Simulation summary

At the DFT (r2SCAN+U) level, aluminum vanadium oxide (Al2VO5) in Cmcm (start: r²SCAN+U) shows a starting DFT+U (r2SCAN+U) gap for G0W0 of 0.66 eV.
At the DFT (r2SCAN+U) level, perovskite TlCrO3 (start: r²SCAN+U) shows a starting DFT+U (r2SCAN+U) gap for G0W0 of 0.44 eV.